First-principles data

rev-vdW-DF2 gives the reaction Al(acac)* → Al* + acac* on Al-terminated Ni2Al3(10-11) (acac: acetylacetonate) a TS Al···O distance (bond cleavage) of 2.04 Å, an absolute value of the transition-state imaginary frequency, frozen slab of 72 1/cm, a net adsorbate charge at the transition state from Bader analysis of -2.03 e and a zero-point energy contribution to the forward activation barrier of -0.03 eV.